Calculations on orthorhombic NaLiSe (Pnma, #62) with DFT (r2SCAN) yield a mean Bader charge (Na) of 0.84 e, a mean Bader charge (Li) of 0.87 e and a mean Bader charge (Se) of -1.71 e.

With DFT (r2SCAN), we obtain for cubic Pd$_{3}$Se$_{4}$ (Fd$\bar{3}$m, #227) a mean Bader charge (Pd) of 0.24 e and a mean Bader charge (Se) of -0.18 e.